LiMn3O13P3 (space group P21/m) by r2SCAN+U → net magnetic moment 0.0 μB/atom
Pd5ZrTe (space group P4/mmm) by r²SCAN → net magnetic moment 0.0 μB/atom
Sr3Ga3TaSi2O14 (strontium tantalum gallium silicate) (space group P321) by HSE → net magnetic moment 0.0 μB/atom
BiCu16In8Al7Se16S16 (space group P1) by r2SCANh → net magnetic moment 0.0 μB/atom
TiNiAs2 (space group Pnma) by r²SCAN → net magnetic moment 0.0 μB/atom
Ag16Ga8B8Se31S (space group P1) by HSE → net magnetic moment 0.0 μB/atom
Ta8Rh7AlSr16O48 (space group I4/m) by r2SCANh → net magnetic moment 0.0 μB/atom
K3Tl(TeO3)2 (space group P3) by r2SCAN+rVV10 → net magnetic moment 0.0 μB/atom